[HSE06@PBE] ordered InTa0.5Nb0.5P2I2, two-dimensional (2D) nanosheet, on the lattice of In2TaNbP4Br4 (remark: doubtful): ionization energy = 5.61 eV
[MACE-MPA-0 (machine-learned potential)] Al2NP (space group P-4m2), on the lattice of Ga2NP: lowest optical phonon at the zone centre (negative if imaginary) = 192.0 cm⁻¹
[PBE] monoclinic CoNiO2 (space group P2/m, No. 10): volume = 9.3 Å³/atom
[rev-vdW-DF2] γ-GaSe (space group R3m): hole mass (harmonic mean over directions) = 0.186 m_e; vs measured: GaSe (phase not stated): hole mass = 0.5 m_e (density-of-states, approximate value, p-type, Hall constant)